DFT results

LDA gives Hg2AsI (R3m) a min. optical phonon freq. at Γ (imag. as negative) of 23.38 cm⁻¹. MACE-MPA-0+D3(BJ) (machine-learned potential) predicts that cubic perovskite lanthanum scandate has an E − E(I4/mcm) of 147.5 meV atom⁻¹. r2SCAN predicts that Ag5CuSn6 (P-3m1) (-1.5% biaxial strain parallel to (0001)) (remark: doubtful) has an energy relative to the unstrained structure of 4.698 meV atom⁻¹. LDA predicts that Hf3V2Se10 (P-3m1) (remark: doubtful: it includes the strain energy of another functional's geometry) has an E_f of -1.0 eV per atom.